First-principles data

Calculations on P substituting for B in BaIrRhB2 (I-4m2) (1 in 10) with GGA-PBEsol yield a substitution energy of -1.24 eV.
Calculations on W substituting for Zr in Zr3Mo3N4 (R32) (1 in 12) with GGA-PBEsol yield a substitution energy of 2.40 eV.
With SCAN, we obtain for a Se-on-I substitution (site 2 of 2) in a sheet of Bi2STeI2 (1 in 12) (remark: doubtful: it includes the strain energy of another functional's geometry) a substitution energy of 1.42 eV.
With HSE, we obtain for a Sn-on-Ga substitution in tetragonal Mg4Au3Ga (P4/mmm, tetragonal) (1 in 4) (remark: doubtful: it includes the strain energy of another functional's geometry) a substitution energy of 0.18 eV.
With HSE, we obtain for I substituting for S (site 2 of 2) in Cd2Zn2S3Se (Amm2) (1 in 12) (remark: doubtful: it includes the strain energy of another functional's geometry) a substitution energy of 2.04 eV.
With DFT-LDA, we obtain for Mg substituting for In (site 3 of 3) in In3N2P (Cmc21) (1 in 12) (remark: doubtful: it includes the strain energy of another functional's geometry) a substitution energy of -0.79 eV.
Calculations on Rh substituting for Si in Nb3Si2 (P4/mbm) (1 in 12) with r2SCAN+SOC yield a substitution energy of 0.62 eV.
With GGA-PBEsol, we obtain for a W-on-Cr substitution in monoclinic CrPO5 (Cc, monoclinic) (1 in 4) a substitution energy of -1.72 eV.
With HSE, we obtain for a Ti-on-Ta substitution in hexagonal Ta2V3Rh (P6_3/mmc, hexagonal) (1 in 12) a substitution energy of 0.09 eV.
With MS-B86bl, we obtain for a Ge-on-Sb substitution in orthorhombic ordered Ga0.5Al1.5NSb (Cmm2, orthorhombic) (1 in 8) (remark: doubtful: it includes the strain energy of another functional's geometry) a substitution energy of 0.30 eV.
With PBEsol+D3, we obtain for a Te-on-P substitution in monoclinic ordered ZnSiP0.5As1.5 (C2, monoclinic) (1 in 4) (remark: doubtful: it includes the strain energy of another functional's geometry) a substitution energy of 1.67 eV.
Calculations on Ag substituting for Ir in V6IrAl (Pm-3) (1 in 4) with PET-OMat-S (machine-learned potential) yield a substitution energy of 3.09 eV.
Calculations on P substituting for Se (site 3 of 4) in Cd5HgSe6 (R3) (1 in 12) with BEEF-vdW (remark: doubtful: it includes the strain energy of another functional's geometry) yield a substitution energy of 2.09 eV.
With r2SCAN+rVV10, we obtain for an Ag-on-Rh substitution in cubic IrRhZnAl (F-43m, cubic) (1 in 8) (remark: doubtful) a substitution energy of 1.42 eV.
With LAK, we obtain for a Sc-on-Zr substitution in cubic ordered Hf0.5Zr0.5Al2 (F-43m, cubic) (1 in 4) (remark: doubtful: it includes the strain energy of another functional's geometry) a substitution energy of 0.29 eV.
With MS-B86bl, we obtain for a Pb-on-Si substitution in tetragonal NpNi2Si2 (I4/mmm, tetragonal) (1 in 16) (remark: doubtful: it includes the strain energy of another functional's geometry) a substitution energy of 2.18 eV.
With r2SCAN+SOC, we obtain for a Cd-on-Ge substitution in hexagonal Ti5Ge3 (P6_3/mcm, hexagonal) (1 in 12) (remark: doubtful: it includes the strain energy of another functional's geometry) a substitution energy of 2.62 eV.
With HSE, we obtain for a Ge-on-Ga substitution in tetragonal SrZn3Ga (I4mm, tetragonal) (1 in 5) a substitution energy of -0.31 eV.
Calculations on a F-on-P substitution in chalcopyrite ZnSnP2 (1 in 16) with r²SCAN yield a substitution energy of -2.02 eV.
Calculations on a Nb-on-Sc substitution in rhombohedral Sc2MoAl3 (R-3m, rhombohedral) (1 in 16) with PET-MAD-S 1.6 (machine-learned potential) yield a substitution energy of 0.59 eV.
With r2SCAN+SOC, we obtain for As substituting for P (5-fold site) in La2Ir2Pt2P3 (I-4m2) (1 in 12) (remark: doubtful: it includes the strain energy of another functional's geometry) a substitution energy of 0.62 eV.
With rMS-RPBEl, we obtain for a Sn-on-In substitution (site 1 of 5) in orthorhombic Ba2AgIn7 (C222, orthorhombic) (1 in 21) (remark: doubtful: it includes the strain energy of another functional's geometry) a substitution energy of 0.04 eV.
With HSE, we obtain for a S-on-B substitution in tetragonal CaPt3B (P4mm, tetragonal) (1 in 8) (remark: doubtful) a substitution energy of -0.16 eV.
With optB86b-vdW, we obtain for a N-on-O substitution (next to 1 W) in hexagonal WO3 (P6_3/mcm, hexagonal) (1 in 18) (remark: doubtful: it includes the strain energy of another functional's geometry) a substitution energy of 4.87 eV.
With HSE, we obtain for a F-on-C substitution (site 3 of 5) in rhombohedral HfZr3MoC5 (R3m, rhombohedral) (1 in 15) a substitution energy of -3.39 eV.
With r²SCAN, we obtain for a F-on-Cl substitution in trigonal KLiPdCl6 (P312, trigonal) (1 in 36) (remark: doubtful: the cell isn't fully relaxed) a substitution energy of -1.51 eV.
Calculations on Nb substituting for Sn (next to 4 S and 2 Te) in a sheet of Sn2S3Te (1 in 12) with MACE-MPA-0 (machine-learned potential) yield a substitution energy of -1.40 eV.
Calculations on an In-on-Mg substitution in tetragonal Mg2MoPd9 (P4/mmm, tetragonal) (1 in 8) with GGA-PBEsol yield a substitution energy of -0.01 eV.
With rVV10, we obtain for a Sb-on-Te substitution (site 3 of 3) in monoclinic ordered HfS1.25Te0.75 (Pm, monoclinic) (1 in 6) a substitution energy of 1.44 eV.
With DFT-LDA, we obtain for Pb substituting for In in InBiO2 (R-3m) (1 in 7) (remark: doubtful) a substitution energy of 1.73 eV.
Calculations on a F-on-O substitution in cubic Sr2TiOsO6 (Fm-3m, cubic) (1 in 18) with GGA-PBEsol yield a substitution energy of -0.06 eV.
With optPBE-vdW, we obtain for a Ga-on-Cd substitution (next to 1 S, 2 Se and 1 Te) in triclinic ordered CdS0.2Se0.2Te0.6 (P1, triclinic) (1 in 15) (remark: doubtful: it includes the strain energy of another functional's geometry) a substitution energy of 0.74 eV.